Simulation summary

formula  space group  case  method  remark  E_surf [J m⁻²]
Mo3Ta3V2  Immm  (010) slab, 9.0 Å film  SevenNet-0 (machine-learned potential)  -  2.54
Br3ClPdTl2  Amm2  (010) slab, 20.2 Å film  HSE  -  0.14
MgPb3S2Se2  R3m  (11-20) slab, 10.3 Å film  GGA-PBEsol  -  0.48
CdZnSSe  Pm  (010) surface, 18.1 Å film  vdW-DF-cx  doubtful: it includes the strain energy of another functional's geometry  0.48